crystal  system  theory  remark  total energy difference with respect to the polar Pca2_1 polymorph [meV per formula unit]
t-phase (P42/nmc) HfO2 with Zr dopants on 25% of cation sites filling adjacent cation planes in turn, planes normal to c in the polar phase  fully relaxed Hf24Zr8O64 supercell  PBEsol  the same calculation in r2SCAN+rVV10 missed its lab check  63.1
HfO2 in the tetragonal P42/nmc structure with Zn replacing 9.38% of the cations, charge-balanced by vacancies on 4.69% of the O sites  fully relaxed Hf29Zn3O61 supercell, one special quasi-random structure  r2SCAN  the same calculation in r2SCAN+rVV10 missed its lab check; the tetragonal cell is distorted, and is tetragonal only on average  -29.5
antipolar Pbca ZrO2 co-doped with 6.25% Al and 6.25% Y on the cation sublattice and charge-compensated by 3.12% vacancies on the O sublattice  fully relaxed Zr28Al2Y2O62 supercell, one special quasi-random structure  r2SCAN+rVV10  not checked against measurements; a more distorted form of the stress-free polar phase is lower  -19.4
monoclinic (P21/c) ZrO2 with Ga on 3.12% of the cation sites and Ta on 3.12% of the cation sites  stress-free, one quasi-random Zr30GaTaO64 cell  r2SCAN  not checked against measurements  -49.7
non-polar orthorhombic (Pbcn) HfO2 with Al on 12.5% of the cation sites and Nb on 12.5% of the cation sites  stress-free, one quasi-random Hf24Al4Nb4O64 cell  r2SCAN+rVV10  not checked against measurements  -5.2
monoclinic (P21/c) Hf0.5Zr0.5O2 with Ce on 9.38% of the cation sites  stress-free, one quasi-random Zr15Hf14Ce3O64 cell  PBEsol  not checked against measurements  -35.2
monoclinic (P21/c) Hf0.5Zr0.5O2 with In on 12.5% of the cation sites and Nb on 12.5% of the cation sites  stress-free, one quasi-random Hf12Zr12In4Nb4O64 cell  r2SCAN  not checked against measurements  -42.0
antipolar orthorhombic (Pbca) ZrO2 with Y on 3.12% of the cation sites, Sc on 3.12% of the cation sites and compensating vacancies on 1.56% of the O sites  stress-free, one quasi-random Zr30YScO63 cell  r2SCAN  not checked against measurements  -6.1
antipolar Pbca ZrO2 co-doped with 6.25% Al and 6.25% Gd on the cation sublattice and charge-compensated by 3.12% vacancies on the O sublattice  fully relaxed Zr28Al2Gd2O62 supercell, one special quasi-random structure  r2SCAN  not checked against measurements; a more distorted form of the stress-free polar phase is lower  -16.0
monoclinic P21/c ZrO2 with 18.8% cation-site Sb doping and 4.69% of O sites vacant for charge compensation  fully relaxed Zr26Sb6O61 supercell, one special quasi-random structure  LDA  not checked against measurements  5.9
monoclinic P21/c ZrO2 with 9.38% cation-site Co doping and 4.69% of O sites vacant for charge compensation  fully relaxed Zr29Co3O61 supercell, one special quasi-random structure  r2SCAN  not checked against measurements  -48.9
lutetium- and niobium-codoped HfO2, space group Pbcn (No. 60), cation-site fractions 12.5% Lu and 12.5% Nb  fully relaxed Hf24Lu4Nb4O64 supercell, one special quasi-random structure  PBEsol  not checked against measurements  48.1
tetragonal (P42/nmc) ZrO2 with Al on 6.25% of the cation sites and compensating vacancies on 1.56% of the O sites  stress-free, one quasi-random Zr30Al2O63 cell  LDA  the same calculation in r2SCAN+rVV10 missed its lab check  -14.0
Yb-doped antipolar orthorhombic Pbca HfO2 with 6.25% Yb on the cation sites and 1.56% charge-compensating O vacancies on the O sites  fully relaxed Hf30Yb2O63 supercell, one special quasi-random structure  r2SCAN+rVV10  not checked against measurements  -15.1
antipolar orthorhombic (Pbca) HfO2 with In on 12.5% of the cation sites and compensating vacancies on 3.12% of the O sites  stress-free, one quasi-random Hf28In4O62 cell  LDA  not checked against measurements  -10.1
monoclinic (P21/c) ZrO2 with Pb on 9.38% of the cation sites and compensating vacancies on 4.69% of the O sites  stress-free, one quasi-random Zr29Pb3O61 cell  PBEsol  not checked against measurements  -13.8